Simulation summary

free pair of neutral sodium and technetium atoms, lowest electronic state found, relative to the separate atoms; scalar-relativistic ωB97M-V (remark: not checked against measurements); potential energy of interaction with the atoms 0.5 Å apart: 944.4 eV; potential energy of interaction with the atoms 0.6 Å apart: 517.6 eV; potential energy of interaction with the atoms 0.7 Å apart: 303.6 eV; potential energy of interaction with the atoms 0.8 Å apart: 191.4 eV; potential energy of interaction with the atoms 0.9 Å apart: 125.4 eV; potential energy of interaction with the atoms 1 Å apart: 83.17 eV
free pair of neutral lanthanum and lutetium atoms, lowest electronic state found, relative to the separate atoms; scalar-relativistic LDA (remark: not checked against measurements); potential energy of interaction with the atoms 1.5 Å apart: 32.02 eV; potential energy of interaction with the atoms 1.6 Å apart: 20.42 eV; potential energy of interaction with the atoms 1.8 Å apart: 7.631 eV; potential energy of interaction with the atoms 2 Å apart: 1.445 eV; potential energy of interaction with the atoms 2.2 Å apart: -1.131 eV; potential energy of interaction with the atoms 2.4 Å apart: -2.063 eV
free pair of neutral calcium and yttrium atoms, lowest electronic state found, relative to the separate atoms; scalar-relativistic MP2 (remark: not checked against measurements); potential energy of interaction with the atoms 0.4 Å apart: 2680.1 eV; potential energy of interaction with the atoms 0.45 Å apart: 1901.5 eV; potential energy of interaction with the atoms 0.5 Å apart: 1394.7 eV; potential energy of interaction with the atoms 0.6 Å apart: 814.7 eV; potential energy of interaction with the atoms 0.7 Å apart: 507.6 eV; potential energy of interaction with the atoms 0.8 Å apart: 324.3 eV
isolated H⁰–H⁰ atom pair, lowest electronic state found, relative to the separate atoms; scalar-relativistic r2SCAN (remark: not checked against measurements); potential energy of interaction with the atoms 0.05 Å apart: 236.9 eV; potential energy of interaction with the atoms 0.07 Å apart: 155.3 eV; potential energy of interaction with the atoms 0.1 Å apart: 94.72 eV; potential energy of interaction with the atoms 0.125 Å apart: 67.01 eV; potential energy of interaction with the atoms 0.15 Å apart: 48.97 eV; potential energy of interaction with the atoms 0.2 Å apart: 27.40 eV
free pair of neutral silicon and platinum atoms, lowest electronic state found, relative to the separate atoms; scalar-relativistic PBE0 (remark: not checked against measurements); potential energy of interaction with the atoms 0.25 Å apart: 10160.4 eV; potential energy of interaction with the atoms 0.3 Å apart: 6499.1 eV; potential energy of interaction with the atoms 0.35 Å apart: 4368.0 eV; potential energy of interaction with the atoms 0.4 Å apart: 3040.2 eV; potential energy of interaction with the atoms 0.45 Å apart: 2159.9 eV; potential energy of interaction with the atoms 0.5 Å apart: 1560.7 eV
free pair of neutral aluminum and indium atoms, lowest electronic state found, relative to the separate atoms; scalar-relativistic Hartree-Fock (remark: not checked against measurements); potential energy of interaction with the atoms 1.8 Å apart: 5.099 eV; potential energy of interaction with the atoms 2 Å apart: 2.041 eV; potential energy of interaction with the atoms 2.2 Å apart: 0.533 eV; potential energy of interaction with the atoms 2.4 Å apart: -0.108 eV
free pair of neutral sodium and yttrium atoms, lowest electronic state found, relative to the separate atoms; scalar-relativistic ωB97M-V (remark: not checked against measurements); potential energy of interaction with the atoms 3 Å apart: -0.090 eV
free pair of neutral nitrogen and cadmium atoms, lowest electronic state found, relative to the separate atoms; scalar-relativistic LDA (remark: not checked against measurements); potential energy of interaction with the atoms 0.15 Å apart: 10988.7 eV; potential energy of interaction with the atoms 0.2 Å apart: 6418.3 eV; potential energy of interaction with the atoms 0.25 Å apart: 3997.4 eV; potential energy of interaction with the atoms 0.3 Å apart: 2610.5 eV; potential energy of interaction with the atoms 0.35 Å apart: 1787.3 eV; potential energy of interaction with the atoms 0.4 Å apart: 1276.7 eV
an isolated pair of neutral Xe and Hf atoms, lowest electronic state found, relative to the separate atoms; scalar-relativistic CCSD(T) (remark: not checked against measurements; lacks spin-orbit coupling, which matters here); potential energy of interaction with the atoms 2 Å apart: 8.457 eV; potential energy of interaction with the atoms 2.2 Å apart: 4.250 eV; potential energy of interaction with the atoms 2.4 Å apart: 2.107 eV; potential energy of interaction with the atoms 2.6 Å apart: 1.067 eV; potential energy of interaction with the atoms 2.8 Å apart: 0.573 eV; potential energy of interaction with the atoms 3 Å apart: 0.332 eV
free pair of neutral helium and osmium atoms, lowest electronic state found, relative to the separate atoms; scalar-relativistic ωB97M-V (remark: not checked against measurements); potential energy of interaction with the atoms 0.1 Å apart: 9338.5 eV; potential energy of interaction with the atoms 0.125 Å apart: 6376.5 eV; potential energy of interaction with the atoms 0.15 Å apart: 4549.2 eV; potential energy of interaction with the atoms 0.2 Å apart: 2517.7 eV; potential energy of interaction with the atoms 0.25 Å apart: 1530.4 eV; potential energy of interaction with the atoms 0.3 Å apart: 1002.0 eV
free pair of neutral xenon and tantalum atoms, lowest electronic state found, relative to the separate atoms; scalar-relativistic CCSD(T) (remark: not checked against measurements; lacks spin-orbit coupling, which matters here); potential energy of interaction with the atoms 2 Å apart: 7.197 eV; potential energy of interaction with the atoms 2.2 Å apart: 3.311 eV; potential energy of interaction with the atoms 2.4 Å apart: 1.510 eV; potential energy of interaction with the atoms 2.6 Å apart: 0.708 eV; potential energy of interaction with the atoms 2.8 Å apart: 0.351 eV; potential energy of interaction with the atoms 3 Å apart: 0.184 eV
free pair of neutral phosphorus and potassium atoms, lowest electronic state found, relative to the separate atoms; scalar-relativistic ωB97M-V (remark: not checked against measurements); potential energy of interaction with the atoms 1 Å apart: 82.94 eV; potential energy of interaction with the atoms 1.1 Å apart: 53.33 eV; potential energy of interaction with the atoms 1.2 Å apart: 34.43 eV; potential energy of interaction with the atoms 1.3 Å apart: 22.46 eV; potential energy of interaction with the atoms 1.4 Å apart: 14.87 eV; potential energy of interaction with the atoms 1.5 Å apart: 10.00 eV
free pair of neutral krypton and mercury atoms, lowest electronic state found, relative to the separate atoms; scalar-relativistic PBE0 (remark: not checked against measurements); potential energy of interaction with the atoms 0.35 Å apart: 9826.9 eV; potential energy of interaction with the atoms 0.4 Å apart: 6785.9 eV; potential energy of interaction with the atoms 0.45 Å apart: 4783.8 eV; potential energy of interaction with the atoms 0.5 Å apart: 3403.4 eV; potential energy of interaction with the atoms 0.6 Å apart: 1829.7 eV; potential energy of interaction with the atoms 0.7 Å apart: 1067.3 eV
free pair of neutral technetium and antimony atoms, lowest electronic state found, relative to the separate atoms; scalar-relativistic PBE0 (remark: not checked against measurements); potential energy of interaction with the atoms 0.35 Å apart: 8526.2 eV; potential energy of interaction with the atoms 0.4 Å apart: 5857.9 eV; potential energy of interaction with the atoms 0.45 Å apart: 4211.5 eV; potential energy of interaction with the atoms 0.5 Å apart: 3129.2 eV; potential energy of interaction with the atoms 0.6 Å apart: 1795.3 eV; potential energy of interaction with the atoms 0.7 Å apart: 1032.2 eV
free pair of neutral phosphorus and chlorine atoms, lowest electronic state found, relative to the separate atoms; scalar-relativistic Hartree-Fock (remark: not checked against measurements); potential energy of interaction with the atoms 1 Å apart: 75.76 eV; potential energy of interaction with the atoms 1.1 Å apart: 48.39 eV; potential energy of interaction with the atoms 1.2 Å apart: 29.74 eV; potential energy of interaction with the atoms 1.3 Å apart: 17.50 eV; potential energy of interaction with the atoms 1.4 Å apart: 9.658 eV; potential energy of interaction with the atoms 1.5 Å apart: 4.710 eV
free pair of neutral beryllium and gallium atoms, lowest electronic state found, relative to the separate atoms; scalar-relativistic CCSD(T) (remark: not checked against measurements); potential energy of interaction with the atoms 0.1 Å apart: 8753.8 eV; potential energy of interaction with the atoms 0.125 Å apart: 6090.3 eV; potential energy of interaction with the atoms 0.15 Å apart: 4421.5 eV; potential energy of interaction with the atoms 0.2 Å apart: 2515.8 eV; potential energy of interaction with the atoms 0.25 Å apart: 1547.3 eV; potential energy of interaction with the atoms 0.3 Å apart: 1017.9 eV
an isolated pair of neutral Al and Tc atoms, lowest electronic state found, relative to the separate atoms; scalar-relativistic MP2 (remark: not checked against measurements; less sure, as one determinant describes the pair poorly); potential energy of interaction with the atoms 1.5 Å apart: 9.328 eV
an isolated pair of neutral Co and Hf atoms, lowest electronic state found, relative to the separate atoms; scalar-relativistic r2SCAN (remark: not checked against measurements); potential energy of interaction with the atoms 0.3 Å apart: 10607.1 eV; potential energy of interaction with the atoms 0.35 Å apart: 7015.5 eV; potential energy of interaction with the atoms 0.4 Å apart: 4725.1 eV; potential energy of interaction with the atoms 0.45 Å apart: 3275.0 eV; potential energy of interaction with the atoms 0.5 Å apart: 2334.8 eV; potential energy of interaction with the atoms 0.6 Å apart: 1248.9 eV
an isolated pair of neutral Mn and Sr atoms, lowest electronic state found, relative to the separate atoms; scalar-relativistic ωB97M-V (remark: not checked against measurements); potential energy of interaction with the atoms 2 Å apart: 3.360 eV; potential energy of interaction with the atoms 2.2 Å apart: 2.611 eV; potential energy of interaction with the atoms 2.4 Å apart: 1.840 eV; potential energy of interaction with the atoms 2.6 Å apart: 1.341 eV; potential energy of interaction with the atoms 2.8 Å apart: 1.061 eV; potential energy of interaction with the atoms 3 Å apart: 0.584 eV
free pair of neutral iodine and xenon atoms, lowest electronic state found, relative to the separate atoms; scalar-relativistic LDA (remark: not checked against measurements); potential energy of interaction with the atoms 0.35 Å apart: 10176.7 eV; potential energy of interaction with the atoms 0.4 Å apart: 7120.0 eV; potential energy of interaction with the atoms 0.45 Å apart: 5107.3 eV; potential energy of interaction with the atoms 0.5 Å apart: 3763.1 eV; potential energy of interaction with the atoms 0.6 Å apart: 2088.5 eV; potential energy of interaction with the atoms 0.7 Å apart: 1255.8 eV
isolated Sr⁰–Sr⁰ atom pair, lowest electronic state found, relative to the separate atoms; scalar-relativistic PBE0 (remark: not checked against measurements); potential energy of interaction with the atoms 1.3 Å apart: 70.12 eV; potential energy of interaction with the atoms 1.4 Å apart: 49.99 eV; potential energy of interaction with the atoms 1.5 Å apart: 36.08 eV; potential energy of interaction with the atoms 1.6 Å apart: 26.29 eV; potential energy of interaction with the atoms 1.8 Å apart: 14.22 eV; potential energy of interaction with the atoms 2 Å apart: 8.082 eV
free pair of neutral ruthenium and barium atoms, lowest electronic state found, relative to the separate atoms; scalar-relativistic CCSD(T) (remark: not checked against measurements; less sure, as one determinant describes the pair poorly); potential energy of interaction with the atoms 0.8 Å apart: 671.5 eV
an isolated pair of neutral Cd and Re atoms, lowest electronic state found, relative to the separate atoms; scalar-relativistic CCSD(T) (remark: not checked against measurements; lacks spin-orbit coupling, which matters here); potential energy of interaction with the atoms 1.8 Å apart: 11.70 eV; potential energy of interaction with the atoms 2 Å apart: 5.577 eV; potential energy of interaction with the atoms 2.2 Å apart: 2.603 eV; potential energy of interaction with the atoms 2.6 Å apart: 0.475 eV; potential energy of interaction with the atoms 2.8 Å apart: 0.148 eV
an isolated pair of neutral H and Ru atoms, lowest electronic state found, relative to the separate atoms; scalar-relativistic CCSD(T) (remark: not checked against measurements); potential energy of interaction with the atoms 0.25 Å apart: 581.3 eV; potential energy of interaction with the atoms 0.3 Å apart: 401.2 eV; potential energy of interaction with the atoms 0.35 Å apart: 284.9 eV; potential energy of interaction with the atoms 0.4 Å apart: 204.7 eV; potential energy of interaction with the atoms 0.45 Å apart: 148.2 eV; potential energy of interaction with the atoms 0.5 Å apart: 108.0 eV
free pair of neutral potassium and calcium atoms, lowest electronic state found, relative to the separate atoms; scalar-relativistic MP2 (remark: not checked against measurements); potential energy of interaction with the atoms 1.1 Å apart: 69.52 eV; potential energy of interaction with the atoms 1.2 Å apart: 49.96 eV; potential energy of interaction with the atoms 1.3 Å apart: 36.48 eV; potential energy of interaction with the atoms 1.4 Å apart: 26.88 eV; potential energy of interaction with the atoms 1.5 Å apart: 20.00 eV; potential energy of interaction with the atoms 1.6 Å apart: 15.04 eV
free pair of neutral niobium and hafnium atoms, lowest electronic state found, relative to the separate atoms; scalar-relativistic PBE0 (remark: not checked against measurements); potential energy of interaction with the atoms 0.35 Å apart: 9910.4 eV; potential energy of interaction with the atoms 0.4 Å apart: 6790.7 eV; potential energy of interaction with the atoms 0.45 Å apart: 4767.4 eV; potential energy of interaction with the atoms 0.5 Å apart: 3363.5 eV; potential energy of interaction with the atoms 0.6 Å apart: 1754.7 eV; potential energy of interaction with the atoms 0.7 Å apart: 992.4 eV
free pair of neutral lithium and yttrium atoms, lowest electronic state found, relative to the separate atoms; scalar-relativistic r2SCAN (remark: not checked against measurements); potential energy of interaction with the atoms 1.4 Å apart: 6.735 eV; potential energy of interaction with the atoms 1.5 Å apart: 4.636 eV; potential energy of interaction with the atoms 1.6 Å apart: 3.225 eV; potential energy of interaction with the atoms 1.8 Å apart: 1.529 eV; potential energy of interaction with the atoms 2 Å apart: 0.564 eV; potential energy of interaction with the atoms 2.2 Å apart: -0.019 eV
free pair of neutral potassium and gallium atoms, lowest electronic state found, relative to the separate atoms; scalar-relativistic MP2 (remark: not checked against measurements); potential energy of interaction with the atoms 1.8 Å apart: 5.542 eV; potential energy of interaction with the atoms 2 Å apart: 2.868 eV; potential energy of interaction with the atoms 2.2 Å apart: 1.378 eV; potential energy of interaction with the atoms 2.4 Å apart: 0.569 eV; potential energy of interaction with the atoms 2.6 Å apart: 0.172 eV; potential energy of interaction with the atoms 2.8 Å apart: -0.185 eV
an isolated pair of neutral Rh and Pd atoms, lowest electronic state found, relative to the separate atoms; scalar-relativistic LDA (remark: not checked against measurements); potential energy of interaction with the atoms 0.8 Å apart: 554.4 eV; potential energy of interaction with the atoms 0.9 Å apart: 326.4 eV; potential energy of interaction with the atoms 1 Å apart: 198.0 eV; potential energy of interaction with the atoms 1.1 Å apart: 122.8 eV; potential energy of interaction with the atoms 1.2 Å apart: 76.80 eV; potential energy of interaction with the atoms 1.3 Å apart: 47.02 eV
free pair of neutral fluorine and hafnium atoms, lowest electronic state found, relative to the separate atoms; scalar-relativistic r2SCAN (remark: not checked against measurements; lacks spin-orbit coupling, which matters here); potential energy of interaction with the atoms 1.4 Å apart: 0.109 eV; potential energy of interaction with the atoms 1.5 Å apart: -3.470 eV; potential energy of interaction with the atoms 1.6 Å apart: -5.496 eV
free pair of neutral chlorine and tantalum atoms, lowest electronic state found, relative to the separate atoms; scalar-relativistic CCSD(T) (remark: not checked against measurements; lacks spin-orbit coupling, which matters here); potential energy of interaction with the atoms 1 Å apart: 130.5 eV; potential energy of interaction with the atoms 1.1 Å apart: 84.60 eV; potential energy of interaction with the atoms 1.2 Å apart: 54.36 eV; potential energy of interaction with the atoms 1.3 Å apart: 34.02 eV; potential energy of interaction with the atoms 1.4 Å apart: 20.66 eV; potential energy of interaction with the atoms 1.5 Å apart: 11.68 eV
free pair of neutral scandium and molybdenum atoms, lowest electronic state found, relative to the separate atoms; scalar-relativistic PBE0 (remark: not checked against measurements); potential energy of interaction with the atoms 2 Å apart: -1.050 eV